{"compound": "O interstitial near the amorphous Al2O3/amorphous SiO2 interface", "system": "2.0 Å deep in the amorphous Al2O3 measured from interface #1, number of Al bonds 3 for charge +2 e and 4 for charge -2 e", "method": "hybrid DFT (HSE06)", "remark": "one site in one model; includes a wider rearrangement of the stack; the defect moves or rebonds away from this site; not converged with the cell's size; this method missed its lab check", "effective correlation energy U (charge +1) [eV]": 1.63, "effective correlation energy U (charge 0) [eV]": 0.48}
{"compound": "interstitial H near the interface of Al2O3 on In0.5Ga0.5As(110)", "system": "0.2 Å into the amorphous Al2O3 from interface 2, the lower (110) face of In0.5Ga0.5As against Al2O3, bonded to 1 As at charge +1, bonded to 1 Al + 1 Ga at charge -1", "method": "hybrid DFT (HSE06)", "remark": "one site in one model; includes a wider rearrangement of the stack; the H stays a proton, with its electrons on the stack's own atoms; this method missed its lab check", "effective correlation energy U (charge 0) [eV]": -1.12}
{"compound": "Ga vacancy near the interface of SiO2 on the polar faces of GaN", "system": "GaN side of interface 1, the Ga-face (0001) of GaN facing SiO2, 0.6 Å in, 3 N and 1 O neighbours", "method": "hybrid DFT (HSE06)", "remark": "one site in one model; a nearby site is lower; a lower state of another sort isn't counted; includes a wider rearrangement of the stack; the carrier is trapped on other atoms nearby; this method missed its lab check", "effective correlation energy U (charge 0) [eV]": -0.09, "effective correlation energy U (charge -1) [eV]": -0.91}
{"compound": "C_i near the SiO2/4H-SiC(11-20) interface", "system": "interface 2, site 6.3 Å inside 4H-SiC, bonding (1C, 2Si) at +2 and (1C, 3Si) at -2", "method": "HISS", "remark": "one site in one model; the same calculation in HSE06 missed its lab check", "effective correlation energy U (charge +1) [eV]": 0.76, "effective correlation energy U (charge 0) [eV]": 1.06, "effective correlation energy U (charge -1) [eV]": 0.38}
{"compound": "V_O near the interface of SiO2 on Si0.75Ge0.25(110), Si0.75Ge0.25 lattice-matched in plane to Si", "system": "4.3 Å from interface 1 in a-SiO2, coordinated by 2 Si", "method": "DFT (r2SCAN)", "remark": "one site in one model; the same calculation in HSE06 missed its lab check", "effective correlation energy U (charge +1) [eV]": -2.03}
{"compound": "near-interface oxygen vacancy in a-ZrO2/a-SiO2", "system": "d = 0.6 Å from interface 2 into a-ZrO2, first shell 1 Si / 2 Zr", "method": "HISS", "remark": "one site in one model; includes a wider rearrangement of the stack; not converged with the cell's size; the same calculation in HSE06 missed its lab check", "effective correlation energy U (charge -1) [eV]": 0.30}
{"compound": "silicon vacancy close to the Si(001)/Si2N2O interface", "system": "2.3 Å into Si from interface 1, 4-fold Si-coordinated site", "method": "TASK", "remark": "one site in one model; a nearby site is lower; a lower state of another sort isn't counted; includes a wider rearrangement of the stack; not converged with the cell's size; the same calculation in HSE06 missed its lab check", "effective correlation energy U (charge +1) [eV]": 0.62, "effective correlation energy U (charge -1) [eV]": -0.46}
{"compound": "a P vacancy near the interface of pseudomorphic In0.5Ga0.5As on InP(001)", "system": "2.3 Å into the InP from interface 1, at a site bonded to 4 In", "method": "hybrid DFT (HSE06)", "remark": "one site in one model; this method missed its lab check", "effective correlation energy U (charge +2) [eV]": -0.47, "effective correlation energy U (charge +1) [eV]": 1.14, "effective correlation energy U (charge 0) [eV]": -0.16}